{"formula": "Al3Zr", "sg": "I4/mmm", "case": "interstitial C next to a vacancy of Al, vacancy on the 4e Al site, in a hole beside the vacant site, D023 structure", "xc": "PBEsol", "remark": "not checked against measurements", "formation energy relative to that of off-center C on Al's site, at the 4e Al site [eV]": -0.34, "formation energy above that of the most favorable C site, at the Al-rich extreme where the formation energy of a native defect falls to zero [eV]": 1.80, "formation energy above that of the most favorable C site, at the Zr-rich extreme where the formation energy of a native defect falls to zero [eV]": 0.93, "defect formation energy relative to the lowest-energy C site, with chemical potentials halfway between their extremes [eV]": 1.36}